First-principles data

orthorhombic MgCdHf$_{2}$O$_{6}$ (Amm2); r2SCAN (remark: doubtful: the cell and its end members may not have kept one structure); mixing energy relative to CdHfO$_{3}$ and MgHfO$_{3}$ in the Cmcm structure: 7.853 meV per atom